We ran DFT (PBEsol) on W3Mo3B2P2 [Amm2] (-1% biaxial strain in the (001) plane) and found that its volume is 12 Å³ per atom. We ran rev-vdW-DF2 on Ga2SeTe2 [#166] and found that its density is 6.262 g/cm³, its mean distance to the nearest neighbour is 2.754 Å, its lattice constant a is 3.947 Å, its lattice constant c is 27.92 Å and its mean distance from the Ga site to its 6 nearest neighbours is 2.784 Å. We ran DFT (PBEsol) on Zn8S5Se3 [P3m1] (+3% biaxial strain in the (0001) plane) and found that its strain normal to the (0001) plane is -1.838 %. We ran DFT (PBEsol) on Pt2GeSi [Pmc21] and found that its density is 13.10 g/cm³, its mean distance to the nearest neighbour is 2.437 Å, its lattice constant a is 3.660 Å, its lattice constant b is 6.011 Å, its lattice constant c is 5.656 Å and its mean distance from the Pt site to its 10 nearest neighbours is 2.702 Å. When ScIn3O6 [#146] is calculated with DFT-LDA, the theoretical smallest direct gap is 2.192 eV. We ran MACE-MPA-0 (machine-learned potential) on Cs2PbSnCl6 [#83] (external pressure of 4 GPa) and found that its volume is 31 Å³ per atom. We ran DFT (PBE) on RuB4 [#58] and found that its longest distance from B to its first shell of neighbours is 2.228 Å. We ran DFT (PBE) on InGaPAs [R3m] (-1% biaxial strain in the (0001) plane) and found that its volume is 25 Å³ per atom.